First-principles data

According to PBEsol, a neutral Ti-site vacancy in tetragonal O5 Sr2 Ti2 (P4/mmm, No. 123) (36-atom cell) has a density of states within about 0.4 eV of the Fermi energy of 0.316 states/eV per atom.